At the DFT (r2SCAN) level, K2CdSnS4 (I-42m, No. 121) (under 6 GPa) shows a change in volume of -14.43 %.

According to DFT (r2SCAN), RuCu8 (I4/mmm) (at 3 GPa) has a change in volume of -1.621 %.

According to DFT (r2SCAN), Ga5As4Sb (R3m) (at 3 GPa) has a change in volume of -4.001 %.

According to DFT (r2SCAN), MgCd2WO6 (R3, No. 146) (under 10 GPa) has a change in volume of -5.886 %.

At the DFT (r2SCAN) level, Sr4Te3 (R-3m) (at 0.5 GPa) shows a change in volume of -1.777 %.

According to DFT (r2SCAN), PbSe2 (I4/mcm) (at 1 GPa) has a change in volume of -1.879 %.

At the hybrid DFT (HSE06) level, AgTaCl6 (R-3, No. 148) (under 1.5 GPa) shows a change in volume of -8.660 %.

At the HSE06+D3 level, krypton (Kr) (P63/mmc, No. 194) (under 3 GPa) shows a change in volume of -36.56 %.

At the DFT (r2SCAN) level, Rh2PdZn3 (P4/mmm) (at 4 GPa) shows a change in volume of -2.066 %.

According to r²SCAN+D3(BJ), SiF4 (I-43m) (at 6 GPa) (remark: doubtful) has a change in volume of -20.94 %.

According to DFT (r2SCAN), Ta2CrIr (P4/mmm, No. 123) (under 16 GPa) has a change in volume of -5.431 %.

At the DFT (r2SCAN) level, ε-tantalum nitride (P-62m, No. 189) (under 8 GPa) shows a change in volume of -2.309 %.

According to DFT (r2SCAN), MgZnO2 (P4/nmm, No. 129) (under 8 GPa) has a change in volume of -3.969 %.

At the DFT (r2SCAN) level, InAl2BN4 (P-42m, No. 111) (under 7.5 GPa) shows a change in volume of -3.200 %.

According to DFT (r2SCAN), LiCd2GaTe4 (I-42m, No. 121) (under 6 GPa) has a change in volume of -12.30 %.

According to DFT (r2SCAN), CuAlSn2O6 (R3, No. 146) (under 4 GPa) has a change in volume of -2.135 %.

At the DFT (r2SCAN) level, Ga4SnSb2Te (I-42m) (at 2 GPa) shows a change in volume of -3.702 %.

According to DFT (r2SCAN), Ga2Sc2AlN5 (R3m, No. 160) (under 9 GPa) has a change in volume of -3.533 %.

At the hybrid DFT (HSE06) level, Pd3PtAg2S6 (P-3m1) (at 8 GPa) shows a change in volume of -9.905 %.

According to r²SCAN+D3(BJ), AsP (P-3m1) (at 6 GPa) has a change in volume of -17.24 %.

At the r²SCAN+rVV10 level, h-boron nitride (P63/mmc, No. 194) (under 4 GPa) shows a change in volume of -7.111 %.

According to DFT (r2SCAN), PtNi2Si4 (R-3m, No. 166) (under 9 GPa) has a change in volume of -4.371 %.

According to hybrid DFT (HSE06), Mg2Zn2S3Te (P3m1, No. 156) (under 6 GPa) has a change in volume of -8.437 %.

According to DFT (r2SCAN), Ti3MnFe2 (P4/mmm, No. 123) (under 4 GPa) has a change in volume of -2.168 %.